Simulation summary

We ran GGA-PBE on Pb3IF5 (space group P-6m2) and found that its ρ is 7.08 g cm⁻³, its energy relative to competing phases is 91 meV per atom and its cohesive energy per atom is 3.77 eV/atom.
We ran r²SCAN on Ba$_3$Rh$_2$O$_7$ (space group I4/mmm) (remark: the magnetic order is undecided) and found that its magnetization M is 0.00 μB/atom.
When Co$_2$IrH$_5$ (space group P1) is calculated with r²SCAN, the maximum magnetic moment on an individual atom is 1.73 μ_B, the net magnetization is 0.00 T, the magnitude of the spin polarisation of the Fermi-level density of states is 0.0 % and the energy of the lowest non-ferromagnetic order relative to the ferromagnetic state is -25.3 meV per magnetic atom.
When BaSrCaP2 (space group P3m1) is calculated with DD-r²SCANH with spin-orbit coupling, the calculated E$_g$ is 2.55 eV.